DFT results

[r2SCAN meta-GGA] Ge2IrO6 (P21/c, #14): largest local moment = 0.32 Bohr magnetons, μ_0M_s = 0.00 T, energy gain of the FM state over the most stable alternative spin configuration = -22 meV per magnetic atom
[r2SCAN+U] gamma-MnO(OH) (P21/c): largest local moment = 3.33 Bohr magnetons, μ_0M_s = 0.00 T, energy gain of the FM state over the most stable alternative spin configuration = -37 meV per magnetic atom
[r2SCAN+rVV10] Ag3Cl6Ru (P21/c, #14): largest local moment = 0.69 Bohr magnetons, μ_0M_s = 0.00 T, energy gain of the FM state over the most stable alternative spin configuration = -4 meV per magnetic atom
[GGA-PBEsol] Au2Bi2CaCeEuO12Y (P1, #1) (remark: the magnetic order is undecided): largest local moment = 6.07 Bohr magnetons, μ_0M_s = 0.25 T, magnitude of the spin polarisation P at the Fermi energy = 77 %, energy gain of the FM state over the most stable alternative spin configuration = 0.0 meV per magnetic atom
[r2SCAN meta-GGA] Ag4F16K3Tl (P422, #89) (remark: the magnetic order is undecided): largest local moment = 0.25 Bohr magnetons, μ_0M_s = 0.00 T, magnitude of the spin polarisation P at the Fermi energy = 0.00 %, energy gain of the FM state over the most stable alternative spin configuration = -3 meV per magnetic atom
[r2SCAN meta-GGA] CoN3Sr4 (C2/m, #12): largest local moment = 1.98 Bohr magnetons, μ_0M_s = 0.00 T, magnitude of the spin polarisation P at the Fermi energy = 0.00 %, energy gain of the FM state over the most stable alternative spin configuration = -6 meV per magnetic atom
[r2SCAN meta-GGA] Cr4Sb5V (P63/mmc, #194): largest local moment = 3.26 Bohr magnetons, μ_0M_s = 0.00 T, magnitude of the spin polarisation P at the Fermi energy = 0.00 %, energy gain of the FM state over the most stable alternative spin configuration = -99 meV per magnetic atom
[r2SCAN+rVV10] Cr2RuSb6 (I4/mmm, #139) (remark: the magnetic order is undecided): largest local moment = 3.66 Bohr magnetons, μ_0M_s = 0.02 T, magnitude of the spin polarisation P at the Fermi energy = 30 %, energy gain of the FM state over the most stable alternative spin configuration = -1 meV per magnetic atom
[r2SCAN+U] Lu2NiO4 (P-1, #2) (remark: the magnetic order is undecided): largest local moment = 1.69 Bohr magnetons, μ_0M_s = 0.26 T, energy gain of the FM state over the most stable alternative spin configuration = 0.0 meV per magnetic atom
[r2SCAN meta-GGA] Fe4Rh3Pd (Im-3m): largest local moment = 3.38 Bohr magnetons, μ_0M_s = 1.77 T, magnitude of the spin polarisation P at the Fermi energy = 82 %, energy gain of the FM state over the most stable alternative spin configuration = 35.9 meV per magnetic atom
[r2SCAN+U] CrMo2O6 (P21/c, #14): largest local moment = 2.45 Bohr magnetons, μ_0M_s = 0.71 T, energy gain of the FM state over the most stable alternative spin configuration = 2 meV per magnetic atom
[r2SCAN meta-GGA] Ba8Cu3Nb5O24 (Amm2): largest local moment = 0.57 Bohr magnetons, μ_0M_s = 0.00 T, magnitude of the spin polarisation P at the Fermi energy = 0.00 %
[r2SCAN+rVV10] Cu4O4STe (P1, #1) (remark: the magnetic order is undecided): largest local moment = 0.74 Bohr magnetons, μ_0M_s = 0.00 T, magnitude of the spin polarisation P at the Fermi energy = 0.00 %, energy gain of the FM state over the most stable alternative spin configuration = -2 meV per magnetic atom
[r2SCAN meta-GGA] CMn3Mo (P-4m2, #115): largest local moment = 2.35 Bohr magnetons, μ_0M_s = 0.00 T, magnitude of the spin polarisation P at the Fermi energy = 0.00 %
[r2SCAN meta-GGA] Ir3Cu5 (R-3m) (remark: the magnetic order is undecided): largest local moment = 0.32 Bohr magnetons, μ_0M_s = 0.00 T, magnitude of the spin polarisation P at the Fermi energy = 0.00 %, energy gain of the FM state over the most stable alternative spin configuration = -1.5 meV per magnetic atom
[r2SCAN+U] NiO4U (I41md, #109): largest local moment = 1.69 Bohr magnetons, μ_0M_s = 0.00 T, energy gain of the FM state over the most stable alternative spin configuration = -3.2 meV per magnetic atom